Task: estimate the LDA + Kubo-Greenwood on PBEsol geometries result for random substitution of aluminum by nickel in Al1 Ni3 (space group #221) (Mott two-current model, 5.8 in every 100 lattice sites, equivalent to 23% of Al sites, spins initialized ferromagnetically, lattice vibrations neglected, direction-averaged) (remark: spin mixing could raise it; spin-orbit coupling, which is left out, would probably raise it; functionals differ widely on it; any ferromagnetism of this host is weak, and may not be real).
Answer: residual resistivity ρ0 42.2 μΩ cm and concentration-normalised residual resistivity of the defects 7.3 μΩ cm per % of sites

Q: What does PBEsol + Kubo-Greenwood give for random substitution of copper by magnesium in Cu (space group #225) (5.8 defects per 100 lattice sites, static lattice, directionally averaged)?
A: The residual resistivity ρ0 is 3.4 μΩ cm and the concentration-normalised residual resistivity of the defects is 0.59 μΩ cm per % of sites.